DFT results

1. tetragonal Au2InZn3 (P-4m2): HSE06 minimum optical phonon frequency ω_min at the Γ point (imaginary modes negative) 50.16 cm-1